Simulation summary

crystal	method	remark	result
rock-salt NaI(110) on a rhombohedral SrCN2(01-12) substrate	r2SCAN+rVV10 with HSE06 band edges	-	barrier height for holes going from NaI to SrCN2 -0.29 eV; barrier height for electrons going from SrCN2 to NaI -0.23 eV
Cmcm FeAl6(001) on P63/mmc MoTe2(0001)	r2SCAN+rVV10	this method failed a lab check: work of separation	interfacial work of separation 0.57 J/m²
I-42d ZnGeAs2(110) on F-43m AlP(110)	r2SCAN+rVV10 with dielectric-dependent hybrid r2SCAN band edges	not checked against measurements	barrier height for holes going from ZnGeAs2 to AlP 1.31 eV; barrier height for electrons going from AlP to ZnGeAs2 -0.26 eV
Fm-3m PbS(111) on Pmn21 Cu2MgSiS4(010)	r2SCAN+rVV10 with HSE06 band edges	-	barrier height for holes going from PbS to Cu2MgSiS4 1.75 eV
chalcopyrite AgGaTe2(110) on a chalcopyrite AgAlTe2(110) substrate	r2SCAN+rVV10 with HSE06 band edges	not checked against measurements	barrier height for holes going from AgGaTe2 to AgAlTe2 0.28 eV; barrier height for electrons going from AgAlTe2 to AgGaTe2 -0.62 eV
Fd-3m LaRh2(100) on P63mc ZnO(11-20)	r2SCAN+rVV10	-	minimum atom–atom distance between film and substrate 2.31 Å; interfacial dipole -1.97 eV
hcp Tl(0001) on a chalcopyrite-type CuPN2(100) substrate	r2SCAN+rVV10	-	minimum atom–atom distance between film and substrate 2.35 Å; interfacial dipole -1.59 eV
GaN with a La0.5Y0.5O0.91N0.39 overlayer	DFT-r2SCAN	a learned potential made the glass	mass density of the insulator 5.475 g/cm3; electronic contribution to the insulator's dielectric constant 4.815